Calculated properties

Task: estimate the PBEsol result for a neutral In vacancy (site 4 of 6) in In6AlP2As5 (space group Cm) (42-atom cell, from the pure elements).
Answer: formation energy 3.80 eV